With AMSET without the carriers' screening of phonons (r²SCAN's bands fitted to HSE06's, with spin-orbit coupling), we obtain for AlGaRb2Sn4 in P21, no. 4 a mobility with 10¹⁹ holes per cm³ at 600 K by AMSET of 69 cm²/(V s). With AMSET without the carriers' screening of phonons (r²SCAN's bands fitted to HSE06's, with spin-orbit coupling), we obtain for Cu2Ga2SeTe3 in C2, no. 5 a mobility with 10¹⁹ holes per cm³ at 600 K by AMSET of 59 cm²/(V s).